crystal, space group, system, method, remark, result
TiAl3-type TaPd3, -, -, PBEsol+DMFT, -, largest lasting moment of a d shell in the paramagnet 0.000 μB; largest instantaneous moment of a d shell 0.772 μB
Al4 Ge2 La1 Ni1, R-3m, -, DFT-r2SCAN, -, lattice constant a 4.122 Å; lattice constant c 31.77 Å
tetragonal WO3, P4/ncc, "(101) surface, 6.6 Å film", DFT (LDA), doubtful: it includes the strain energy of another functional's geometry, surface energy 0.80 J/m2
Ga6As5Sb, P3m1, "neutral O interstitial, 36-atom cell, from the pure elements", vdW-DF2, doubtful: it includes the strain energy of another functional's geometry, formation energy -0.96 eV
MnP-type IrSi, Pnma, "(010) surface, 8.1-Å-thick slab", DFT-HSE06, -, calculated band gap 0.00 eV
Ca1 Fe1 Ir1 P2, I-4m2, "Sb(P) center, 1/10 substitution", DFT-HSE06, doubtful: it relaxed to a cell whose proportions differ from the given one's by over 8%, density of states within about 0.4 eV of the Fermi level 0.222 states/eV per atom
Ni4 Pd1 Pt1, F-43m, "V(Ni) (q = 0) center, pure-element reservoirs, 24-atom supercell", r2SCAN+rVV10, doubtful: it includes the strain energy of another functional's geometry, formation energy 0.60 eV
MoSi2-type Ti2Pd, I4/mmm, "Al substituting for Pd, 1 in 9", DFT-PBEsol, -, density of states within about 0.4 eV of the Fermi level 0.812 states/eV per atom
Cl2 Cs2 F4 Se1, I4/m, "(101) surface, 17.4-Å-thick slab", DFT (LDA), -, calculated band gap 3.08 eV
Au3 Mg8 Sn2, Cmmm, "(010) surface, 20.5-Å-thick slab", DFT-PBEsol, -, surface energy 0.86 J/m2
Ge4 Nb1 Ta2 Ti3, Amm2, -, PET-OMat-S (machine-learned potential), -, shear modulus (Hill average) 90.72 GPa; Young's modulus (Hill average) 228.9 GPa; highest zone-centre vibration of the computed cell 309.1 cm⁻¹; energy of mixing from Ti3Ta3Ge4 and Ti3Nb3Ge4 in the Amm2 structure -9.482 meV/atom; Poisson's ratio (Hill average) 0.261; longitudinal speed of sound in a polycrystal 5.590 km/s
V2AuS4, Imm2, "(110) surface, 9.2 Å film", DFT-PBEsol, -, work function 4.67 eV
ZrIrCu, Cmcm, "(100) surface, 8.4 Å film", DFT-r2SCAN, -, surface energy 2.13 J/m2
Mo2 Ta1 Ti2, R-3m, "(0001) surface, 4.6-Å-thick slab", SCAN+rVV10, -, surface energy 2.55 J/m2
Co2Al3, I4/mmm, -, DFT-r2SCAN, -, formation energy -0.47 eV/atom
Mg2AlGa3O8, Cm, -, DFT-r2SCAN, -, electron effective mass 0.30 m_e
Al1 Pb1 Ti6, P-3m1, -, DFT-r2SCAN, -, formation energy -0.21 eV/atom
Ga3 Hf5, P63/mcm, "V(Hf) (q = 0) center (8-fold site), simulation box of 32 atoms", DFT-r2SCAN, -, density of states within about 0.4 eV of the Fermi level 0.658 states/eV per atom
Al1 Ni1 Ru1, Cmcm, "(001) surface, 9.4-Å-thick slab", DFT-r2SCAN, -, density of states within about 0.2 eV of the Fermi level 0.971 states/eV per atom
Al1 Hf1 Nb1 O6, P42nm, "V(Nb) (q = 0) center, simulation box of 36 atoms", DFT-HSE06, -, calculated widest gap near the Fermi level 1.908 eV; calculated gap between filled and empty levels 1.908 eV; net spin moment of the cell 5 μB; largest spin moment on one atom 1.111 μB
B1 C1 Co1 Gd1, Cc, -, DFT-PBEsol, -, volume 12.6 Å³/atom
NiV2S4, C2/m, "(001) surface, 15.6 Å film", MACE-MPA-0 (machine-learned potential), -, surface energy 1.31 J/m2
C1 Y3, -, "(11-20) slab, ca. 7 Å thick", SG4, -, work function 2.76 eV
V9 W1, P21/m, "(010) surface, 8.4-Å-thick slab", r2SCAN+SOC, -, work function 4.88 eV
Fe2AlGe, Fm-3m, "Si substituting for Ge, 1 in 8", DFT-PBEsol, -, substitution energy -0.98 eV
Ga4 Lu1 Ni2 Sc1, Amm2, -, PET-OMat-S (machine-learned potential), -, formation energy -0.63 eV/atom
Ag1 Al1 Cd2 Te4, I-42m, -, DD-RSH-CAM, -, calculated widest gap near the Fermi level 2.033 eV; calculated gap between filled and empty levels 2.033 eV
As1 Ga1 O4, C2221, -, optPBE-vdW, -, calculated smallest direct gap 3.504 eV
S4 Se2 Sn2 Zr1, C2/m, "ultrathin sheet, 1L nanosheet", PET-MAD-S 1.6+D3(BJ) (machine-learned potential), -, cleavage energy 0.31 J/m2
C2 Ta3 Zn1, P63/mmc, "Zr(Ta) center (6-fold site), 1/24 substitution", r2SCAN+SOC, -, substitution energy -0.61 eV
Ni1 Pt3 W1, -, "(010) slab, approximately 14 Å thick, indexed in the unit cell of the ordered structure", optB86b-vdW, -, work function 5.47 eV
Si1 Te1, -, ultrathin sheet, mTASK, -, electron affinity 3.07 eV